DFT results

diamond cubic silicon, substitutional C neighboring substitutional Te, charge +1, spin 1/2, about C3v symmetry, nucleus: Si with 4 Si at 2.35 to 2.36 Å, 8.29 Å from the atom with the most spin, mean of 3 alike by PBEsol on HSE06 geometries (remark: sensitive to the k-mesh) → atomic spin population (Voronoi partitioning) 0.004 electrons
ZnInGaO4 (R3m), Sr on In's site, ordered model, charge -1, no free-carrier scattering, 1e20 defects/cm³, averaged over directions by HSE06 (partly with r2SCAN force constants) + T-matrix and Boltzmann transport (remark: the same calculation in r2SCAN missed its lab check on dopants that give free carriers; the defect's scattering is probably a little low; the real, disordered material conducts heat much less well) → lattice thermal conductivity κ$_L$ at 300 K including only the force-constant perturbation of the defect 22.3 W m⁻¹ K⁻¹
interstitial F in amorphous In-Zn oxide (In:Zn = 1:1), at a site where it rests at charge -1 as a fluoride ion, with F bonded to Zn at 2.06 Å, In at 2.12 Å, Fermi level at the conduction band minimum, against ½F2 by DD-PBE0 (remark: a learned potential made the glass; not checked against measurements; one site in one model; includes a lasting rearrangement of the glass) → E$_{form}$, charge state -1 -3.66 eV
HF-dosed α-quartz SiO$_2$(0001) (9.7 geminal silanols nm⁻², 5.6 HF nm⁻²), one impact of a neutral 50 eV Ar atom, incident along the normal, aimed at a point 0.1 Å from the highest Si atom, on a line that passes 0.63 Å from O 3.1 Å above the top and 0.63 Å from H 2.6 Å above the top, slab at 0 K, at the moment of the greatest force on the projectile by r2SCAN+rVV10 on r2SCAN geometries (remark: not checked against measurements; one trajectory, not a mean) → system potential energy measured from that of the unperturbed target and the free projectile 13.10 eV
pristine Ru(0001), band of the up-and-down vibration of H bonded to three Ru (one mode per cell) at the reacting site after the step NMe2* → MeN=CH2* + H* (earlier: NMe2 is adsorbed alone), 1.0 nm² cell by r2SCAN+rVV10 (remark: not checked against measurements; the product may have lower forms) → integrated IR absorption intensity per cell, polarised along the surface normal 0.0 km/mol
gas-phase formation of SnH$_3$Cl and BH$_2$Cl from SnH$_2$Cl$_2$ and BH$_3$ via ligand exchange by PW6B95-D3(BJ)//ωB97X-D3(BJ) (remark: not checked against measurements) → ΔH$_{rxn}$ at 298 K -16.8 kJ mol⁻¹
4H-SiC(000$\bar{1}$):H (one H per top C atom) following adsorption of 6.1 HF per square nanometre, reaction HF(g) → HF(surface, split or whole), 0.98 nm² cell by RPA@PBEsol//r2SCAN+rVV10 (remark: r2SCAN+rVV10 missed its lab check on metals; a rebuilt layer, which a real surface needn't reach; on the hexagonally stacked one of this polytype's two terraces) → mean differential reaction energy over the range from zero to this coverage -1.14 eV
BaF$_2$(111) surface, reaction Ba(Me2amd)2* → Ba vacancy + Ba(Me2amd)2(g) (Me2amd = N,N'-dimethylacetamidinate) at a top Ba atom (originally bonded to 7 F), 1.48 nm² cell by ωB97M-V//r2SCAN+rVV10 (remark: not checked against measurements) → desorption energy of the volatile etch product 5.09 eV